3C-CSi, B–C defect pair (B_Si–C_Si), 3C polytype, charge 0, Cs symmetry, local vibrational mode: the 6th highest of 6, mostly of atoms other than the defect's C and B, in a phonon gap
functional: DFT (r2SCAN)
remark: its lab check passed, but had no case like this
Δω_harm (¹²C→¹³C at defect C): -1.4 cm^-1

zinc-blende GaAs (F-43m), C on As's site next to a vacancy of As, charge +2, Cs symmetry, local vibrational mode: the 3rd highest of 3, mainly a stretch of Ga-C
functional: DFT (r2SCAN)
Δω_harm (¹²C→¹³C at defect C): -18.7 cm^-1

Ge-I, Sn–H defect pair (Sn_Ge–H_i), at the measured lattice, charge -1, C3v symmetry, local vibrational mode: the 2nd highest of 2, a bend or wag of H across its bond to Ge, 2-fold degenerate
functional: DFT (r2SCAN)
remark: the cell may be too small
Δω_harm (H→D at the defect): -211.0 cm^-1
harmonic frequency ratio r = ω(H)/ω(D) for deuterium substitution of the defect's hydrogen: 1.408